Simulation summary

PBEsol on rescaled r2SCAN geometries run on cubic RuAl in Pm-3m, #221, freestanding 1.04-nm-thick (100)-oriented thin film, conduction along [010] at 300 K, ordered array of 5.6 fluorine adatoms per nm² on the upper face of 7 atomic layers ending in aluminum on both sides (remark: not checked against measurements) finished: ballistic conductance per unit width G/W = 12.1 G₀/nm, ballistic conductance per unit cross-sectional area = 0.898 ×10¹⁵ S/m², specific ballistic conductance (G/A) divided by its bulk value = 0.701, σ/σ_bulk (same constant τ) = 0.580, fraction of the adsorbate-free film's ballistic conductance along the same lattice direction = 1.11
PBEsol on rescaled r2SCAN geometries run on cubic Ir in Fm-3m, #225, freestanding 1.09-nm-thick (110)-oriented thin film, 8 layers of atoms, upper face decorated with ordered oxygen adatoms (9.5 nm⁻²), J ∥ [1-10], T = 300 K (remark: not checked against measurements) finished: ballistic conductance per unit width G/W = 19.7 G₀/nm, ballistic conductance per unit cross-sectional area = 1.41 ×10¹⁵ S/m², specific ballistic conductance (G/A) divided by its bulk value = 0.690, σ/σ_bulk (same constant τ) = 0.416
PBEsol on rescaled r2SCAN geometries run on cubic Mo in Im-3m, #229, freestanding 0.73-nm-thick (111)-oriented thin film, 8 layers of atoms, upper face decorated with ordered hydrogen adatoms (5.8 nm⁻²), J ∥ [10-1], T = 300 K (remark: not checked against measurements) finished: ballistic conductance per unit width G/W = 4.72 G₀/nm, ballistic conductance per unit cross-sectional area = 0.506 ×10¹⁵ S/m², specific ballistic conductance (G/A) divided by its bulk value = 0.410, σ/σ_bulk (same constant τ) = 0.120, fraction of the adsorbate-free film's ballistic conductance along the same lattice direction = 0.665
PBEsol on rescaled r2SCAN geometries run on orthorhombic TiSi2 in Fddd, #70, freestanding 0.62-nm-thick (010)-oriented thin film, j ∥ [100], 300 K, a < b < c setting, 9 layers of atoms, top and bottom cleaved 0.72 Å beyond the next Ti layer to expose Si, top covered with an ordered array of 4.9 Cl adatoms per nm² (remark: not checked against measurements) finished: ballistic electrical conductance per unit width with a rigid -0.2 eV shift of the Fermi level = 2.68 G₀/nm, ballistic electrical conductance per unit width with a rigid -0.1 eV shift of the Fermi level = 2.72 G₀/nm, ballistic electrical conductance per unit width with a rigid +0.1 eV shift of the Fermi level = 3.12 G₀/nm, ballistic electrical conductance per unit width with a rigid +0.2 eV shift of the Fermi level = 3.79 G₀/nm
PBEsol on rescaled r2SCAN geometries run on cubic CoSi2 in Fm-3m, #225, freestanding 1.24-nm-thick (100)-oriented thin film, conduction along [011] at 300 K, ordered array of 7.1 hydrogen adatoms per nm² on the upper face of 9 atomic layers ending in silicon on both sides (remark: not checked against measurements) finished: ballistic conductance per unit width G/W = 12.9 G₀/nm, ballistic conductance per unit cross-sectional area = 0.808 ×10¹⁵ S/m², specific ballistic conductance (G/A) divided by its bulk value = 1.00, σ/σ_bulk (same constant τ) = 0.830, fraction of the adsorbate-free film's ballistic conductance along the same lattice direction = 0.937
PBEsol + non-self-consistent spin-orbit coupling on rescaled r2SCAN geometries run on hexagonal WC in P-6m2, #187, freestanding 0.73-nm-thick (11-20)-oriented thin film, number of atomic layers: 5, T: 300 K, transport axis: [1-100] (remark: not checked against measurements; functionals differ widely on its moments) finished: ballistic electrical conductance per unit width with a rigid -0.2 eV shift of the Fermi level = 2.54 G₀/nm, ballistic electrical conductance per unit width with a rigid -0.1 eV shift of the Fermi level = 2.71 G₀/nm, ballistic electrical conductance per unit width with a rigid +0.1 eV shift of the Fermi level = 3.22 G₀/nm, ballistic electrical conductance per unit width with a rigid +0.2 eV shift of the Fermi level = 3.73 G₀/nm
PBEsol on rescaled r2SCAN geometries run on cubic Al in Fm-3m, #225, freestanding 1.38-nm-thick (111)-oriented thin film, number of atomic layers: 6, T: 300 K, transport axis: [10-1] (remark: not checked against measurements) finished: ballistic electrical conductance per unit width with a rigid -0.2 eV shift of the Fermi level = 23.4 G₀/nm, ballistic electrical conductance per unit width with a rigid -0.1 eV shift of the Fermi level = 24.4 G₀/nm, ballistic electrical conductance per unit width with a rigid +0.1 eV shift of the Fermi level = 23.3 G₀/nm, ballistic electrical conductance per unit width with a rigid +0.2 eV shift of the Fermi level = 22.0 G₀/nm
PBEsol on rescaled r2SCAN geometries run on cubic RuSi in Pm-3m, #221, freestanding 0.76-nm-thick (111)-oriented thin film, thickness 9 atomic layers, two Si-terminated surfaces, T = 300 K, I ∥ [1-21] (remark: not checked against measurements) finished: ballistic electrical conductance per unit width with a rigid -0.2 eV shift of the Fermi level = 7.44 G₀/nm, ballistic electrical conductance per unit width with a rigid -0.1 eV shift of the Fermi level = 7.32 G₀/nm, ballistic electrical conductance per unit width with a rigid +0.1 eV shift of the Fermi level = 6.19 G₀/nm, ballistic electrical conductance per unit width with a rigid +0.2 eV shift of the Fermi level = 4.04 G₀/nm
RPBE on rescaled r2SCAN geometries run on cubic Cu in Fm-3m, #225, freestanding 0.88-nm-thick (110)-oriented thin film, number of atomic layers: 7, T: 300 K, transport axis: [1-10] (remark: not checked against measurements) finished: ballistic conductance per unit width G/W = 13.5 G₀/nm, ballistic conductance per unit cross-sectional area = 1.15 ×10¹⁵ S/m², specific ballistic conductance (G/A) divided by its bulk value = 1.03, σ/σ_bulk (same constant τ) = 1.00
PBEsol + non-self-consistent spin-orbit coupling on rescaled r2SCAN geometries run on cubic Ag in Fm-3m, #225, freestanding 0.62-nm-thick (100)-oriented thin film, number of atomic layers: 3, T: 300 K, transport axis: [001] (remark: not checked against measurements) finished: ballistic electrical conductance per unit width with a rigid -0.2 eV shift of the Fermi level = 6.65 G₀/nm, ballistic electrical conductance per unit width with a rigid -0.1 eV shift of the Fermi level = 6.88 G₀/nm, ballistic electrical conductance per unit width with a rigid +0.1 eV shift of the Fermi level = 7.49 G₀/nm, ballistic electrical conductance per unit width with a rigid +0.2 eV shift of the Fermi level = 7.57 G₀/nm
RPBE on rescaled r2SCAN geometries run on cubic ZrN in Fm-3m, #225, freestanding 0.65-nm-thick (110)-oriented thin film, number of atomic layers: 4, T: 300 K, transport axis: [1-10] (remark: not checked against measurements; functionals differ widely on its moments) finished: ballistic conductance per unit width G/W = 6.53 G₀/nm, ballistic conductance per unit cross-sectional area = 0.775 ×10¹⁵ S/m², specific ballistic conductance (G/A) divided by its bulk value = 0.696, σ/σ_bulk (same constant τ) = 0.377, percentage of ballistic conductance carried by majority-spin electrons = 62 %
PBEsol on rescaled r2SCAN geometries run on tetragonal CuAl2 in I4/mcm, #140, freestanding 1.84-nm-thick (110)-oriented thin film, [001] transport at 300 K, 17-atomic-layer slab with two Al-terminated surfaces, each cleaved 1.35 Å above the underlying Al layer (remark: not checked against measurements) finished: ballistic electrical conductance per unit width with a rigid -0.2 eV shift of the Fermi level = 21.5 G₀/nm, ballistic electrical conductance per unit width with a rigid -0.1 eV shift of the Fermi level = 21.6 G₀/nm, ballistic electrical conductance per unit width with a rigid +0.1 eV shift of the Fermi level = 21.2 G₀/nm, ballistic electrical conductance per unit width with a rigid +0.2 eV shift of the Fermi level = 20.2 G₀/nm